| crystal | space group | method | calculated energy band gap [eV] | experiment |
|---|---|---|---|---|
| YSn2TaN4 | C2/c, #15 | r²SCAN+rVV10 | 1.34 | - |
| Si6B7P7H36 | R3 | DD-r²SCANH | 9.15 | - |
| NaBC2O6 | C2, #5 | r2SCAN meta-GGA | 6.47 | - |
| SiO2 | Ia-3d | r²SCAN0 | 8.73 | SiO2 (phase not stated): band gap 9.0 eV (indirect) |
| La5Ge8 | Fdd2, #43 | HSE06 hybrid DFT | 0.00 | - |
| Ca2RuO5 | P212121, #19 | HSE06 hybrid DFT | 1.82 | - |
| BeCrN2 | R3m, #160 | HSE06 hybrid DFT | 1.01 | - |
| BaRuO4 | I41/amd, #141 | HSE06 hybrid DFT | 2.32 | - |